DFT results

* Cu (space group Fm-3m), free-standing 1.79 nm thick (100) film, 10 atomic layers, 300 K, current along [011]: RPBE on rescaled r2SCAN geometries (remark: not checked against measurements) ballistic conductance per width 26.1 G₀/nm, ballistic conductance per cross-sectional area 1.10 ×10¹⁵ S/m², ratio to the bulk's ballistic conductance per area 0.984, ratio to the bulk's conductivity (at the same constant relaxation time) 0.929
* Ir (space group Fm-3m), freestanding 1.16-nm-thick (100)-oriented thin film, 6 atomic planes, ordered array of 6.7 F adatoms per nm² on the upper surface, at 300 K, current flow in the [011] direction: RPBE on rescaled r2SCAN geometries (remark: not checked against measurements) ballistic conductance per width (Fermi level shifted by -0.2 eV) 20.3 G₀/nm, ballistic conductance per width (Fermi level shifted by -0.1 eV) 18.4 G₀/nm, ballistic conductance per width (Fermi level shifted by +0.1 eV) 17.4 G₀/nm, ballistic conductance per width (Fermi level shifted by +0.2 eV) 16.9 G₀/nm
* MoP (space group P-6m2), freestanding 0.8-nm-thick (0001)-oriented thin film, 5-atomic-layer slab, Mo termination on both surfaces, ordered O overlayer adsorbed on the upper one at a coverage of 5.5 atoms/nm², 300 K, current ∥ [11-20]: PBEsol + non-self-consistent spin-orbit coupling on rescaled r2SCAN geometries (remark: not checked against measurements) ballistic conductance per width (Fermi level shifted by -0.2 eV) 7.60 G₀/nm, ballistic conductance per width (Fermi level shifted by -0.1 eV) 7.15 G₀/nm, ballistic conductance per width (Fermi level shifted by +0.1 eV) 5.16 G₀/nm, ballistic conductance per width (Fermi level shifted by +0.2 eV) 4.55 G₀/nm
* MoSi2 (space group I4/mmm), freestanding 0.91-nm-thick (110)-oriented thin film, 4 ML, T = 300 K, I ∥ [1-10]: PBEsol on rescaled r2SCAN geometries (remark: not checked against measurements) ballistic conductance per width (Fermi level shifted by -0.2 eV) 5.90 G₀/nm, ballistic conductance per width (Fermi level shifted by -0.1 eV) 6.07 G₀/nm, ballistic conductance per width (Fermi level shifted by +0.1 eV) 5.80 G₀/nm, ballistic conductance per width (Fermi level shifted by +0.2 eV) 6.94 G₀/nm
* AlPt (space group P213), freestanding 0.73-nm-thick (100)-oriented thin film, slab of 6 atomic layers ending in Al/Pt on each side, both truncated 0.92 Å above the next Al/Pt plane, 300 K, current flow along the in-plane <100> axis of lower conductance: RPBE on rescaled r2SCAN geometries (remark: not checked against measurements) ballistic conductance per width 4.58 G₀/nm, ballistic conductance per cross-sectional area 0.479 ×10¹⁵ S/m², ratio to the bulk's ballistic conductance per area 2.07, ratio to the bulk's conductivity (at the same constant relaxation time) 1.90
* NbAs (space group I41md), freestanding 0.59-nm-thick (001)-oriented thin film, non-symmetric slab, 4 layers of atoms, niobium-terminated upper face decorated with ordered chlorine adatoms (8.3 nm⁻²), at 300 K, current parallel to the less resistive <100> axis in the film plane: RPBE on rescaled r2SCAN geometries (remark: not checked against measurements) ballistic conductance per width (Fermi level shifted by -0.2 eV) 5.91 G₀/nm, ballistic conductance per width (Fermi level shifted by -0.1 eV) 5.94 G₀/nm, ballistic conductance per width (Fermi level shifted by +0.1 eV) 5.14 G₀/nm, ballistic conductance per width (Fermi level shifted by +0.2 eV) 3.51 G₀/nm
* TiN (space group Fm-3m), freestanding 0.64-nm-thick (100)-oriented thin film, 3 ML, T = 300 K, I ∥ [011]: PBEsol on rescaled r2SCAN geometries (remark: not checked against measurements) ballistic conductance per width 9.74 G₀/nm, ballistic conductance per cross-sectional area 1.20 ×10¹⁵ S/m², ratio to the bulk's ballistic conductance per area 0.943, ratio to the bulk's conductivity (at the same constant relaxation time) 0.913
* Ru (space group P63/mmc), free-standing 2.99 nm thick (0001) film, 14 atomic layers, 300 K, current along [11-20]: PBEsol + non-self-consistent spin-orbit coupling on rescaled r2SCAN geometries (remark: not checked against measurements) ballistic conductance per width (Fermi level shifted by -0.2 eV) 56.2 G₀/nm, ballistic conductance per width (Fermi level shifted by -0.1 eV) 55.9 G₀/nm, ballistic conductance per width (Fermi level shifted by +0.1 eV) 58.9 G₀/nm, ballistic conductance per width (Fermi level shifted by +0.2 eV) 59.4 G₀/nm
* Au (space group Fm-3m), freestanding 3.06-nm-thick (110)-oriented thin film, 21 ML, T = 300 K, I ∥ [001]: RPBE on rescaled r2SCAN geometries (remark: not checked against measurements) ballistic conductance per width 28.7 G₀/nm, ballistic conductance per cross-sectional area 0.714 ×10¹⁵ S/m², ratio to the bulk's ballistic conductance per area 0.851, ratio to the bulk's conductivity (at the same constant relaxation time) 0.736
* NiAl (space group Pm-3m), free-standing 1.21 nm thick (110) film, 6 atomic layers, with 8.6 O atoms/nm² adsorbed in an ordered layer on the top face, 300 K, current along [1-10]: r²SCAN (remark: not checked against measurements) ballistic conductance per width (Fermi level shifted by -0.2 eV) 8.15 G₀/nm, ballistic conductance per width (Fermi level shifted by -0.1 eV) 8.11 G₀/nm, ballistic conductance per width (Fermi level shifted by +0.1 eV) 7.92 G₀/nm, ballistic conductance per width (Fermi level shifted by +0.2 eV) 8.28 G₀/nm
* Al3Sc (space group Pm-3m), free-standing 1.3 nm thick (110) film, 9 atomic layers, both faces Al-terminated, 300 K, current along [1-10]: RPBE on rescaled r2SCAN geometries (remark: not checked against measurements) ballistic conductance per width 7.37 G₀/nm, ballistic conductance per cross-sectional area 0.434 ×10¹⁵ S/m², ratio to the bulk's ballistic conductance per area 0.773, ratio to the bulk's conductivity (at the same constant relaxation time) 0.450
* AlRu (space group Pm-3m), freestanding 1.05-nm-thick (110)-oriented thin film, 5 atomic planes, ordered array of 7.9 O adatoms per nm² on the upper surface, at 300 K, current flow in the [001] direction: RPBE on rescaled r2SCAN geometries (remark: not checked against measurements; functionals differ widely on its moments) ballistic conductance per width (Fermi level shifted by -0.2 eV) 17.6 G₀/nm, ballistic conductance per width (Fermi level shifted by -0.1 eV) 17.1 G₀/nm, ballistic conductance per width (Fermi level shifted by +0.1 eV) 14.2 G₀/nm, ballistic conductance per width (Fermi level shifted by +0.2 eV) 12.6 G₀/nm